First-principles data

Within DFT-r2SCAN, an In atom (bonded to 6 O; 2.87 Å from the defect) at interstitial H (charge -1; as a hydroxyl; nearest metals Ga at 2.3 Å, In at 2.5 Å, In at 2.7 Å, In at 2.9 Å and Zn at 3.2 Å) in amorphous 2:2:1 indium-gallium-zinc oxide (remark: not checked against measurements; a learned potential made the glass; metals trap two of the electrons, and in HSE06 such forms are almost never as stable as charge +1; without the cell's charged background, about 0.2 eV higher per unit of positive charge; with the core hole its sign may differ) is found to have an initial-state contribution to the In 1s binding energy shift from the average over In atoms in the defect-free film of -0.37 eV and a defect-induced initial-state shift in the In 1s binding energy of the same atom of -0.56 eV.

the Σ55 (9-52)[11-2] symmetric tilt grain boundary in bcc Mo was studied in DFT-PBEsol (remark: the same calculation in r2SCAN missed its lab check), where its grain-boundary energy, γGB equals 2.174 J/m^2.

antipolar o-HfO2 (Pbca) with 6.25% La cation substitution compensated by 1.56% vacancies on the O sublattice (stress-free, one quasi-random Hf30La2O63 cell) was studied in HSE06 on r2SCAN+rVV10 geometries (remark: not checked against measurements), where its computed E_gap (counting any defect levels) equals 5.16 eV.

Within r2SCAN+rVV10, a tetragonal P4mm PbTiO3(001) slab between two Co-terminated CoAl(001) contacts held at the same potential (17 cation planes thick, ending in TiO2, CsCl-type CoAl strained to fit the film, abrupt single-domain model) (remark: not checked against measurements) is found to have an out-of-plane lattice strain in the center of the film relative to bulk under the same in-plane strain of -1.9 % and a mean cation–anion relative polar displacement along the plane normal in the bulk of 0.41 Å.

an isolated pair of neutral Mg and Cr atoms (lowest electronic state found, spin-unrestricted) was studied in scalar-relativistic MP2 (remark: unlike r2SCAN's), where its N↑ − N↓ at 1.1 Å separation equals 2, its N↑ − N↓ at 1.3 Å separation equals 6, its N↑ − N↓ at 1.4 Å separation equals 6 and its N↑ − N↓ at 1.5 Å separation equals 6.

Within rev-vdW-DF2, the reaction CH2C(O)CHC(CH2)O* → CH2C(O)CHC(CH)O* + H* on Ru(0001) precovered with 3.9 CO per nm² (1.02 nm² cell) (remark: this method missed its lab check on clean surfaces' barriers) is found to have an activation energy (Ea) relative to the adsorbed reactant state of 1.07 eV, a reverse Ea relative to isolated adsorbed products of 0.58 eV and a change in transition-state energy from the clean surface, with both energies relative to the gas of 0.23 eV.

Within RPBE//rev-vdW-DF2, the reaction CH3NCH2* → CH3NCH* + H* on Si-terminated C54-TiSi2(111) (remark: not checked against measurements) is found to have a ΔE_rxn (species adsorbed separately) of 0.25 eV.

Within r2SCAN+rVV10, the reaction O-GaMe2* + H2O → O-GaMe(OH)* + CH4 (co-reactant's ligand exchange; following O-H* + GaMe3 → O-GaMe2* + CH4; the grafted Ga is bonded to one O and one OH of the surface) on hydroxylated rutile SnO2(110) with 4.7 terminal OH and 4.7 μ-OH per nm² (1.29 nm² cell) (remark: not checked against measurements; sensitive to the slab's thickness) is found to have an E_ads of the unreacted molecule (negative = bound) of -0.82 eV, an energy of the separated products relative to the separated reactants of -1.37 eV, a reaction energy to the adsorbed product state, referenced to the separated reactants, before desorption of -1.55 eV and a desorption energy of the gaseous product of 0.18 eV.

An O atom (bonded to 2 In, 1 Ga and 1 Zn; 2.84 Å from the defect) at interstitial H (charge +1; as a hydroxyl; nearest metals Zn at 2.2 Å, Ga at 2.5 Å, In at 2.7 Å, In at 2.7 Å and In at 2.7 Å) in amorphous In-Ga-Zn oxide (In:Ga:Zn = 5:1:3) was studied in DFT-r2SCAN (remark: such values missed their lab check; a learned potential made the glass; the structure isn't a minimum in HSE06), where its C_Q (e²qQ/h) of ¹⁷O equals 2.77 MHz and its electric-field-gradient (EFG) asymmetry η equals 0.16.

The reaction H2(g) + CH3* → H* + CH4(g) (exchange with a surface group; the molecule's H atom bonds to the surface group's C atom, and the rest of the molecule stays on the surface) at a surface Ga atom on H-passivated GaN(0001), except at the reaction site (H on three top atoms in four, a neighbouring Ga bears H, 1.05 nm² cell) was studied in transition-state theory on ωB97M-V//r2SCAN+rVV10 (remark: not checked against measurements), where its log rate (base 10, s⁻¹ per free site) with the gas at 1 Torr as the initial state, at 700 °C equals -1.8, its log rate (base 10, s⁻¹ per free site) with the gas at 1 Torr as the initial state, at 900 °C equals -0.9 and its log rate (base 10, s⁻¹ per free site) with the gas at 1 Torr as the initial state, at 1100 °C equals -0.3.

Within transition-state theory on ωB97M-V//r2SCAN+rVV10, the reaction Ge-H* + SiH3Cl → Ge-SiH2Cl* + H2 on Ge(100)-(2×1), with one H on each dimer atom (1.28 nm² cell, gas at 10 Pa) (remark: r2SCAN+rVV10 missed its lab check on sticking probabilities; with estimated vibrations) is found to have a log10 of the first-order rate constant for reaction of the adsorbed species, in s⁻¹, at 250 °C of -9.5.

the gas-phase dissociative ionization e⁻ + NbEtF4 → NbF4 + C2H5⁺ + 2 e⁻ was studied in ωB97M-V//ωB97X-D3(BJ) (remark: not checked against measurements), where its 0 K thermochemical threshold energy equals 10.16 eV.

Within LAK on r2SCAN geometries, a Zn atom (bonded to 4 O; 3.36 Å from the defect) at interstitial H (charge -1; as H on metal; nearest metals In at 1.9 Å, In at 2.1 Å, In at 2.9 Å, In at 3.0 Å and Zn at 3.4 Å) in amorphous 4:1:1 indium-gallium-zinc oxide (remark: such values missed their lab check; a learned potential made the glass; usually not the lowest form at this charge) is found to have a ⁶⁷Zn NQCC (C_Q) of 32.6 MHz.

Within r2SCAN+rVV10, the reaction O-H* + MoCl5 → O-MoCl4* + HCl at a full inhibitor layer of trimethoxy(propyl)silane (bound by Si(nPr)(OMe)3 + H* → SiC5H13O2* + CH4O; 2.8 per nm²) on amorphous SiO2 film surface with an areal OH density of 4.1/nm² (1.45 nm² cell) (remark: not checked against measurements; one patch of a glass that a learned potential made; the slab has a lower form) is found to have a reaction energy between isolated reactants and isolated products of 1.54 eV.

NH3 adsorbed on fluorinated rutile GeO2(110), with 5.6 terminal F and 5.6 bridging F per nm² (coverage 0.93 per nm², intact) was studied in r2SCAN+rVV10, where its adsorption-induced deformation energy of the surface equals 0.03 eV, its molecular deformation energy on adsorption equals 0.00 eV, its ΔE_int of the deformed adsorbate and slab equals -0.41 eV, its E_ads,nl (nonlocal dispersion part of the adsorption energy) equals -0.11 eV, its ΔE_ZPE on adsorption equals 0.06 eV and its maximum harmonic frequency of the adsorbate equals 3608 cm-1.

The O–Zn complex (O(i)–Zn(Si)) in diamond cubic elemental silicon (charge 0, C2v symmetry, local vibrational mode: the only one) was studied in RPBE at r2SCAN's lattice, where its ω_harm (64-site cell, 1 k-point) equals 727 cm-1.